boron carbide (space group Cm)
functional: r2SCAN
remark: signs depend on the cell's orientation
e11 coefficient: 0.06 C/m²
e12 coefficient: -0.06 C/m²
e13 coefficient: -0.01 C/m²
e15 coefficient: 0.06 C/m²
e24 coefficient: 0.23 C/m²
e26 coefficient: -0.20 C/m²

NiGeO2 (space group P1)
functional: r2SCAN+U and HSE06
remark: signs depend on the cell's orientation
e31 coefficient: -0.52 C/m²
e32 coefficient: -1.74 C/m²
e33 coefficient: -1.72 C/m²
e34 coefficient: -0.61 C/m²
e35 coefficient: -0.60 C/m²
e36 coefficient: -0.03 C/m²

NaEuAsS4 (space group Ama2)
functional: PBEsol+U
remark: signs depend on the cell's orientation
e15 coefficient: 0.44 C/m²
e24 coefficient: -0.20 C/m²
e31 coefficient: 0.39 C/m²
e32 coefficient: -0.15 C/m²
e33 coefficient: -0.31 C/m²

SrO3 (space group Aea2)
functional: r2SCAN
remark: signs depend on the cell's orientation
e15 coefficient: 0.42 C/m²
e24 coefficient: 0.29 C/m²
e31 coefficient: 0.24 C/m²
e32 coefficient: 0.48 C/m²
e33 coefficient: -0.73 C/m²

Th3P4-type Th3As4
functional: r2SCAN+rVV10 and r2SCAN
remark: signs depend on the cell's orientation
e14 coefficient: -0.41 C/m²

ordered PbZr0.5Ti0.5O3 (space group Cm)
functional: r2SCAN
remark: signs depend on the cell's orientation
e31 coefficient: 3.86 C/m²
e32 coefficient: -1.32 C/m²
e33 coefficient: -6.59 C/m²
e35 coefficient: 3.76 C/m²

cubic sodium tetraselenophosphate
functional: r2SCAN
remark: signs depend on the cell's orientation
e14 coefficient: -0.85 C/m²

BaAu2GeSe3S (space group P1)
functional: r2SCAN+rVV10 and r2SCAN
remark: signs depend on the cell's orientation
e31 coefficient: -0.05 C/m²
e32 coefficient: 0.03 C/m²
e33 coefficient: 0.07 C/m²
e34 coefficient: 0.02 C/m²
e35 coefficient: -0.09 C/m²
e36 coefficient: 0.09 C/m²

In2Se3 (space group I41md)
functional: r2SCAN+rVV10 and r2SCAN
remark: signs depend on the cell's orientation
e15 coefficient: -0.14 C/m²
e31 coefficient: -0.15 C/m²
e33 coefficient: 0.10 C/m²

Mg2NbVO6 (space group R3)
functional: r2SCAN+U and HSE06
remark: signs depend on the cell's orientation
e11 coefficient: 0.53 C/m²
e14 coefficient: 0.33 C/m²
e15 coefficient: -0.32 C/m²
e22 coefficient: 0.22 C/m²
e31 coefficient: -0.05 C/m²
e33 coefficient: 0.91 C/m²

CrGeON (space group Pmc21)
functional: r2SCAN and HSE06
remark: signs depend on the cell's orientation
e15 coefficient: 0.01 C/m²
e24 coefficient: -0.19 C/m²
e31 coefficient: 0.06 C/m²
e32 coefficient: 0.42 C/m²
e33 coefficient: 0.80 C/m²

vanadium dioxide (space group P1)
functional: r2SCAN+U and HSE06
remark: signs depend on the cell's orientation
e21 coefficient: 0.27 C/m²
e22 coefficient: -0.24 C/m²
e23 coefficient: 0.74 C/m²
e24 coefficient: 0.11 C/m²
e25 coefficient: 0.13 C/m²
e26 coefficient: -0.72 C/m²